{"formula": "Al2SrTe4", "sg": "Cccm, No. 66", "case": "neutral Al-on-Te antisite defect (site 2 of 2), 28-atom host supercell", "xc": "DFT-r2SCAN", "mean outward relaxation of the nearest neighbours around the defect [angstrom]": 0.179, "maximum host-atom displacement [angstrom]": 0.404}
{"formula": "Pt4SSe5Te2", "sg": "P1, No. 1", "case": "neutral Pt-on-Te antisite defect (site 1 of 2), 24-atom host supercell", "xc": "r2SCAN+rVV10", "mean outward relaxation of the nearest neighbours around the defect [angstrom]": -0.089, "maximum host-atom displacement [angstrom]": 0.318}
{"formula": "ThFe4P12", "sg": "Im-3", "case": "neutral Th-on-Fe antisite, 34-atom cell", "xc": "DFT-PBEsol", "mean outward relaxation of the nearest neighbours around the defect [angstrom]": 0.361, "maximum host-atom displacement [angstrom]": 1.041}
{"formula": "AlZr2N", "sg": "R-3m, No. 166", "case": "neutral Al-on-Zr antisite defect, 52-atom host supercell", "xc": "DFT-r2SCAN", "mean outward relaxation of the nearest neighbours around the defect [angstrom]": -0.095, "maximum host-atom displacement [angstrom]": 0.128}
{"formula": "Pt6WV", "sg": "P-6m2, No. 187", "case": "neutral vanadium-on-Pt antisite defect (site 1 of 2), 24-atom host supercell", "xc": "DFT-r2SCAN", "mean outward relaxation of the nearest neighbours around the defect [angstrom]": -0.044, "maximum host-atom displacement [angstrom]": 0.098}
{"formula": "V3NiO8", "sg": "C2", "case": "neutral Ni-on-V antisite (site 1 of 2), 24-atom cell", "xc": "DFT-PBEsol", "mean outward relaxation of the nearest neighbours around the defect [angstrom]": 0.111, "maximum host-atom displacement [angstrom]": 0.170}
{"formula": "Al2Zr8C3N3", "sg": "P-3m1, No. 164", "case": "neutral C-on-N antisite defect (site 1 of 2), 48-atom host supercell", "xc": "DFT-r2SCAN", "mean outward relaxation of the nearest neighbours around the defect [angstrom]": -0.015, "maximum host-atom displacement [angstrom]": 0.037}
{"formula": "WGeSi", "sg": "I4mm, No. 107", "case": "neutral missing W atom (next to 5 Ge and 5 Si), 36-atom host supercell", "xc": "DFT-r2SCAN", "mean outward relaxation of the nearest neighbours around the defect [angstrom]": -0.042, "maximum host-atom displacement [angstrom]": 0.084}
{"formula": "Ni4PtCoFe6", "sg": "Cm, No. 8", "case": "neutral Pt-on-Ni antisite defect (site 3 of 4), 36-atom host supercell", "xc": "DFT-r2SCAN", "mean outward relaxation of the nearest neighbours around the defect [angstrom]": 0.056, "maximum host-atom displacement [angstrom]": 0.088}
{"formula": "Zn3CdS3Se", "sg": "P3m1, No. 156", "case": "neutral missing Cd atom, 32-atom host supercell", "xc": "DFT-r2SCAN", "mean outward relaxation of the nearest neighbours around the defect [angstrom]": -0.165, "maximum host-atom displacement [angstrom]": 0.212}
{"formula": "Zn3Cd2SSe4", "sg": "R3m, No. 160", "case": "neutral missing Cd atom (next to 4 Se), 30-atom host supercell", "xc": "DFT-r2SCAN", "mean outward relaxation of the nearest neighbours around the defect [angstrom]": -0.242, "maximum host-atom displacement [angstrom]": 0.280}
{"formula": "Ir2RuNb", "sg": "P4/mmm, No. 123", "case": "neutral missing Ir atom, 32-atom host supercell", "xc": "DFT-r2SCAN", "mean outward relaxation of the nearest neighbours around the defect [angstrom]": -0.023, "maximum host-atom displacement [angstrom]": 0.052}
{"formula": "Mo6WNb", "sg": "P4/mmm, No. 123", "case": "neutral missing Mo atom (site 3 of 3), 32-atom host supercell", "xc": "DFT-r2SCAN", "mean outward relaxation of the nearest neighbours around the defect [angstrom]": -0.029, "maximum host-atom displacement [angstrom]": 0.073}
{"formula": "Al6GaBN8", "sg": "F-43m, No. 216", "case": "neutral missing Al atom, 32-atom host supercell", "xc": "DFT-r2SCAN", "mean outward relaxation of the nearest neighbours around the defect [angstrom]": 0.181, "maximum host-atom displacement [angstrom]": 0.297}
{"formula": "Al2Ga2AsSb3", "sg": "P1, No. 1", "case": "neutral Ga-on-Al antisite defect (next to 1 As and 3 Sb), 32-atom host supercell", "xc": "DFT-r2SCAN", "mean outward relaxation of the nearest neighbours around the defect [angstrom]": -0.007, "maximum host-atom displacement [angstrom]": 0.012}
{"formula": "CuAu4Sr2Si3", "sg": "P-4m2, No. 115", "case": "neutral Cu-on-Au antisite defect (site 1 of 3), 30-atom host supercell", "xc": "DFT-r2SCAN", "mean outward relaxation of the nearest neighbours around the defect [angstrom]": -0.073, "maximum host-atom displacement [angstrom]": 0.099}
{"formula": "AgScP2O7", "sg": "C2, No. 5", "case": "neutral missing O atom (site 3 of 4), 33-atom host supercell", "xc": "DFT-PBEsol", "mean outward relaxation of the nearest neighbours around the defect [angstrom]": 0.007, "maximum host-atom displacement [angstrom]": 1.299}
{"formula": "ZnSi3O7", "sg": "Cc", "case": "neutral Zn vacancy, 44-atom cell", "xc": "DFT-r2SCAN", "mean outward relaxation of the nearest neighbours around the defect [angstrom]": 0.054, "maximum host-atom displacement [angstrom]": 0.164}
{"formula": "PdPt3Ba2Ge4", "sg": "P-4m2, No. 115", "case": "neutral missing Ge atom (site 3 of 3), 30-atom host supercell", "xc": "DFT-r2SCAN", "mean outward relaxation of the nearest neighbours around the defect [angstrom]": 0.361, "maximum host-atom displacement [angstrom]": 0.409}
{"formula": "D019 Al3Ti", "case": "neutral Al-on-Ti antisite defect, 48-atom host supercell", "xc": "DFT-r2SCAN", "mean outward relaxation of the nearest neighbours around the defect [angstrom]": -0.009, "maximum host-atom displacement [angstrom]": 0.044}
{"formula": "Al6As5Sb", "sg": "C222, No. 21", "case": "neutral As-on-Al antisite defect (next to 3 As and 1 Sb), 24-atom host supercell", "xc": "DFT-r2SCAN", "mean outward relaxation of the nearest neighbours around the defect [angstrom]": 0.121, "maximum host-atom displacement [angstrom]": 0.253}
{"formula": "Cu6PdPt", "sg": "P4/mmm, No. 123", "case": "neutral missing Pt atom, 32-atom host supercell", "xc": "DFT-r2SCAN", "mean outward relaxation of the nearest neighbours around the defect [angstrom]": -0.051, "maximum host-atom displacement [angstrom]": 0.054}
{"formula": "Zn2CaBaGe2", "sg": "P-3m1, No. 164", "case": "neutral missing Ca atom, 24-atom host supercell", "xc": "DFT-r2SCAN", "mean outward relaxation of the nearest neighbours around the defect [angstrom]": -0.053, "maximum host-atom displacement [angstrom]": 0.141}
{"formula": "LuY3La2O9", "sg": "P3m1, No. 156", "case": "neutral missing Y atom (site 3 of 3), 45-atom host supercell", "xc": "DFT-r2SCAN", "mean outward relaxation of the nearest neighbours around the defect [angstrom]": 0.258, "maximum host-atom displacement [angstrom]": 0.796}
{"formula": "Au2NpSi2", "sg": "I4/mmm, No. 139", "case": "neutral Si-on-Au antisite defect, 25-atom host supercell", "xc": "DFT-PBEsol", "mean outward relaxation of the nearest neighbours around the defect [angstrom]": 0.043, "maximum host-atom displacement [angstrom]": 0.098}
{"formula": "Zn5CdS5Se", "sg": "R3, No. 146", "case": "neutral Se-on-S antisite defect (site 3 of 3), 48-atom host supercell", "xc": "DFT-HSE06", "mean outward relaxation of the nearest neighbours around the defect [angstrom]": 0.087, "maximum host-atom displacement [angstrom]": 0.087}
{"formula": "Ga3B2P5", "sg": "R3m, No. 160", "case": "neutral missing B atom (site 2 of 2), 30-atom host supercell", "xc": "DFT-r2SCAN", "mean outward relaxation of the nearest neighbours around the defect [angstrom]": -0.241, "maximum host-atom displacement [angstrom]": 1.589}
{"formula": "Ti4N3", "sg": "Cmmm, No. 65", "case": "neutral missing Ti atom (4-fold site), 28-atom host supercell", "xc": "DFT-r2SCAN", "mean outward relaxation of the nearest neighbours around the defect [angstrom]": 0.069, "maximum host-atom displacement [angstrom]": 0.071}
{"formula": "Rh2CaGeP", "sg": "I4mm, No. 107", "case": "neutral P-on-Ge antisite defect, 25-atom host supercell", "xc": "DFT-r2SCAN", "mean outward relaxation of the nearest neighbours around the defect [angstrom]": -0.071, "maximum host-atom displacement [angstrom]": 0.075}
{"formula": "Rh4MgSr2Ge3", "sg": "P-4m2, No. 115", "case": "neutral missing Ge atom (5-fold site), 30-atom host supercell", "xc": "DFT-r2SCAN", "mean outward relaxation of the nearest neighbours around the defect [angstrom]": 0.027, "maximum host-atom displacement [angstrom]": 0.240}
{"formula": "GaTiMg2", "sg": "P4/mmm, No. 123", "case": "neutral missing Ti atom, 32-atom host supercell", "xc": "DFT-r2SCAN", "mean outward relaxation of the nearest neighbours around the defect [angstrom]": -0.044, "maximum host-atom displacement [angstrom]": 0.157}
{"formula": "Ga4In4P7As", "sg": "P1, No. 1", "case": "neutral missing Ga atom (site 1 of 4), 32-atom host supercell", "xc": "DFT-PBEsol", "mean outward relaxation of the nearest neighbours around the defect [angstrom]": -0.227, "maximum host-atom displacement [angstrom]": 0.485}